Calculated properties

crystal, space group, system, experiment, theory, remark, surface energy [J/m²]
ordered In0.4Ga0.2Al0.4As, R3m, "(11-20)-oriented surface, 4.1 Å film", -, PET-OMAD-S+D3(BJ) (machine-learned potential), -, 0.77
FeCoB, Fmmm, "(110)-oriented surface, 3.5 Å film", -, MACE-MPA-0 (machine-learned potential), -, 2.62
corundum-type indium sesquioxide, R-3c, "(0001)-oriented surface, 9.8 Å film", -, DFT-PBE, -, 1.04
cubic zirconium mononitride, -, "(001)-oriented surface, 13.8 Å film", -, DFT (LDA), doubtful: it includes the strain energy of another functional's geometry, 1.79
Sn4As3, R-3m, "(10-11)-oriented surface, 10.6 Å film", -, DFT-r2SCAN, doubtful: it includes the strain energy of another functional's geometry, 0.49
Li3Al2, R-3m, "(10-11) surface, 11.1 Å film", -, optB88-vdW, doubtful: it includes the strain energy of another functional's geometry, 0.90
β-silicon nitride, -, "(0001)-oriented surface, 7.3 Å film", "Si3N4 (phase not stated): mean surface energy 1.8 J/m² (powder, clean, not oxidised)", PET-MAD-S 1.6 (machine-learned potential), -, 3.00
yttrium platinum antimonide, F-43m, "(110)-oriented surface, 4.6 Å film", -, DFT-PBEsol, -, 1.24